PBEsol on HSE06 geometries predicts that interstitial Os in diamond cubic Si (Fd-3m) (charge 0, spin 1, about Td symmetry, nucleus: Si with 4 Si at 2.32 to 2.35 Å, 4.78 Å from the atom with the most spin, mean of 4 alike) (remark: the isotropic part lacks core polarization) has an isotropic ²⁹Si hyperfine coupling a of 3.78 MHz and an axial ²⁹Si hyperfine coupling b (A∥ = a + 2b) of 0.17 MHz.